First-principles data

With r²SCAN+rVV10 shifted to the HSE06 gap, we obtain for BaAg2GeSe2S2 (space group C2) a refractive index n (λ → ∞) of 2.54, an electronic part of the relative permittivity (εel) of 6.44, a RI at 589 nm of 2.74, a long-wavelength refractive-index anisotropy of 0.163, a 589 nm birefringence of 0.221 and a direct optical absorption onset E_onset at 1 μm⁻¹ of 2.59 eV. With r²SCAN shifted to the HSE06 gap, we obtain for Pr(OH)2Cl (space group #11) a refractive index n (λ → ∞) of 1.81, an electronic part of the relative permittivity (εel) of 3.26, a RI at 589 nm of 1.83, a long-wavelength refractive-index anisotropy of 0.020, a 589 nm birefringence of 0.020 and an Abbe number of 50. With r²SCAN+rVV10 shifted to the HSE06 gap, we obtain for K2PtCl6 (potassium chloroplatinate) (space group #87) a refractive index n (λ → ∞) of 1.93, an electronic part of the relative permittivity (εel) of 3.71, a RI at 589 nm of 2.00, a long-wavelength refractive-index anisotropy of 0.002, a 589 nm birefringence of 0.003 and an Abbe number of 17. As measured, K2PtCl6 (cubic, Fm-3m) has a refractive index of 1.825 (at 589 nm, approximate value). Calculations on Eu(OH)F (space group C2/m) with r²SCAN shifted to the HSE06 gap yield a refractive index n (λ → ∞) of 1.84, an electronic part of the relative permittivity (εel) of 3.37, a RI at 589 nm of 2.15, a long-wavelength refractive-index anisotropy of 0.092, a 589 nm birefringence of 0.210 and a direct optical absorption onset E_onset at 1 μm⁻¹ of 2.01 eV. With r²SCAN+U shifted to the HSE06 gap, we obtain for Li3CoFeO5 (space group C2/m) a refractive index n (λ → ∞) of 2.40, an electronic part of the relative permittivity (εel) of 5.75, a RI at 589 nm of 2.63, a long-wavelength refractive-index anisotropy of 0.415, a 589 nm birefringence of 0.870 and a direct optical absorption onset E_onset at 1 μm⁻¹ of 1.80 eV. Calculations on Rb2CoAuO4 (space group Amm2) with r²SCAN+U shifted to the HSE06 gap yield a refractive index n (λ → ∞) of 1.83, an electronic part of the relative permittivity (εel) of 3.36, a RI at 589 nm of 1.89, a long-wavelength refractive-index anisotropy of 0.460, a 589 nm birefringence of 0.532 and an Abbe number of 20. With r²SCAN shifted to the HSE06 gap, we obtain for MoO3 (molybdic oxide) (space group #7) a refractive index n (λ → ∞) of 2.34, an electronic part of the relative permittivity (εel) of 5.49, a RI at 589 nm of 2.46, a long-wavelength refractive-index anisotropy of 0.308, a 589 nm birefringence of 0.356 and an Abbe number of 16. Experiment gives MoO3 (Pnma) a refractive index of 2.3 and an electronic permittivity of 5.31. With r²SCAN shifted to the HSE06 gap with spin–orbit coupling, we obtain for PbBiO(PO4) (space group P-1) a refractive index n (λ → ∞) of 2.04, an electronic part of the relative permittivity (εel) of 4.16, a RI at 589 nm of 2.10, a long-wavelength refractive-index anisotropy of 0.060, a 589 nm birefringence of 0.070 and an Abbe number of 24. With r²SCAN+rVV10 shifted to the HSE06 gap, we obtain for RbTl5Cl6 (space group #12) a refractive index n (λ → ∞) of 1.99, an electronic part of the relative permittivity (εel) of 3.97, a RI at 589 nm of 2.07, a long-wavelength refractive-index anisotropy of 0.001, a 589 nm birefringence of 0.001 and an Abbe number of 18. Calculations on TlVCl3 (space group P63/mmc) with r²SCAN+U+rVV10 shifted to the HSE06 gap yield a refractive index n (λ → ∞) of 1.99, an electronic part of the relative permittivity (εel) of 3.96, a RI at 589 nm of 2.04, a long-wavelength refractive-index anisotropy of 0.023, a 589 nm birefringence of 0.027 and an Abbe number of 26. Calculations on K2CdPuS4 (space group #10) with r²SCAN+rVV10 shifted to the HSE06 gap yield a refractive index n (λ → ∞) of 2.38, an electronic part of the relative permittivity (εel) of 5.68, a RI at 589 nm of 2.23, a long-wavelength refractive-index anisotropy of 0.282, a 589 nm birefringence of 0.190 and a direct optical absorption onset E_onset at 1 μm⁻¹ of 1.61 eV. Calculations on C6H10N4O8S2Zn (space group #2) with r²SCAN+rVV10 shifted to the HSE06 gap yield a refractive index n (λ → ∞) of 1.68, an electronic part of the relative permittivity (εel) of 2.83, a RI at 589 nm of 1.70, a long-wavelength refractive-index anisotropy of 0.171, a 589 nm birefringence of 0.187 and an Abbe number of 45. With r²SCAN shifted to the HSE06 gap, we obtain for Np2NCl3 (space group #12) a refractive index n (λ → ∞) of 2.25, an electronic part of the relative permittivity (εel) of 5.08, a RI at 589 nm of 2.63, a long-wavelength refractive-index anisotropy of 0.104, a 589 nm birefringence of 0.568 and a direct optical absorption onset E_onset at 1 μm⁻¹ of 1.92 eV. Calculations on allochalcoselite (PbCu6O2(SeO3)2Cl5) with r²SCAN+rVV10 shifted to the HSE06 gap yield a refractive index n (λ → ∞) of 2.02, an electronic part of the relative permittivity (εel) of 4.08, a RI at 589 nm of 2.14, a long-wavelength refractive-index anisotropy of 0.154, a 589 nm birefringence of 0.228 and a direct optical absorption onset E_onset at 1 μm⁻¹ of 2.44 eV. Calculations on RbTaTeO6 (space group #163) with r²SCAN shifted to the HSE06 gap yield a refractive index n (λ → ∞) of 1.79, an electronic part of the relative permittivity (εel) of 3.19, a RI at 589 nm of 1.82, a long-wavelength refractive-index anisotropy of 0.111, a 589 nm birefringence of 0.124 and an Abbe number of 34. With r²SCAN shifted to the HSE06 gap, we obtain for RbCdAsO4 (space group P21/m) a refractive index n (λ → ∞) of 1.70, an electronic part of the relative permittivity (εel) of 2.89, a RI at 589 nm of 1.72, a long-wavelength refractive-index anisotropy of 0.052, a 589 nm birefringence of 0.053 and an Abbe number of 42. With r²SCAN shifted to the HSE06 gap, we obtain for PtGaTaO6 (space group #102) a refractive index n (λ → ∞) of 2.32, an electronic part of the relative permittivity (εel) of 5.40, a RI at 589 nm of 2.41, a long-wavelength refractive-index anisotropy of 0.154, a 589 nm birefringence of 0.166 and an Abbe number of 20. Calculations on PaAt4 (space group #12) with r²SCAN+rVV10 shifted to the HSE06 gap yield a refractive index n (λ → ∞) of 2.22, an electronic part of the relative permittivity (εel) of 4.92, a RI at 589 nm of 2.33, a long-wavelength refractive-index anisotropy of 0.099, a 589 nm birefringence of 0.129 and a direct optical absorption onset E_onset at 1 μm⁻¹ of 2.68 eV. With r²SCAN shifted to the HSE06 gap, we obtain for CaMoO4 (calcium molybdenum oxide) (space group #12) a refractive index n (λ → ∞) of 1.84, an electronic part of the relative permittivity (εel) of 3.40, a RI at 589 nm of 1.88, a long-wavelength refractive-index anisotropy of 0.038, a 589 nm birefringence of 0.042 and an Abbe number of 32. In experiments on CaMoO4 (powellite, I41/a), the size of the birefringence is 0.011 (at 589 nm). In experiments on CaMoO4 (powellite, tetragonal, I41/a), the refractive index is 1.974 (at 589 nm). Calculations on ordered CuTe0.5Se1.5 (space group #9) with r²SCAN shifted to the HSE06 gap yield a refractive index n (λ → ∞) of 3.63, an electronic part of the relative permittivity (εel) of 13.2, a RI at 589 nm of 4.19, a long-wavelength refractive-index anisotropy of 0.386, a 589 nm birefringence of 0.578 and a direct optical absorption onset E_onset at 1 μm⁻¹ of 1.50 eV. Calculations on Li6ZnO4 (space group #137) with r²SCAN shifted to the HSE06 gap yield a refractive index n (λ → ∞) of 1.68, an electronic part of the relative permittivity (εel) of 2.81, a RI at 589 nm of 1.70, a long-wavelength refractive-index anisotropy of 0.027, a 589 nm birefringence of 0.029 and an Abbe number of 45. With r²SCAN shifted to the HSE06 gap, we obtain for Cd2Ge7O16 (space group #117) a refractive index n (λ → ∞) of 1.82, an electronic part of the relative permittivity (εel) of 3.31, a RI at 589 nm of 1.85, a long-wavelength refractive-index anisotropy of 0.001, a 589 nm birefringence of 0.002 and an Abbe number of 44. With r²SCAN+rVV10 shifted to the HSE06 gap, we obtain for Rb3I2Br (space group #71) a refractive index n (λ → ∞) of 1.67, an electronic part of the relative permittivity (εel) of 2.79, a RI at 589 nm of 1.70, a long-wavelength refractive-index anisotropy of 0.002, a 589 nm birefringence of 0.002 and an Abbe number of 30. With r²SCAN shifted to the HSE06 gap with spin–orbit coupling, we obtain for TlPbI2Cl (space group #63) a refractive index n (λ → ∞) of 2.47, an electronic part of the relative permittivity (εel) of 6.11, a RI at 589 nm of 2.77, a long-wavelength refractive-index anisotropy of 0.249, a 589 nm birefringence of 0.426 and a direct optical absorption onset E_onset at 1 μm⁻¹ of 2.42 eV.